First-principles data

- Li₂SnS₃ (space group C2/c): r2SCAN+rVV10 net moment 0.00 μB per atom
- LiMnFeF6 (space group P321): r2SCAN+U volume 11.5 Å³ per atom
- Zr₆AuBi₂ (space group P-62m): DFT (r2SCAN) energy of formation -0.46 eV per atom
- Ho2Pt (space group Pnma): DFT (r2SCAN) (remark: 4f levels left out) calculated band gap 0.00 eV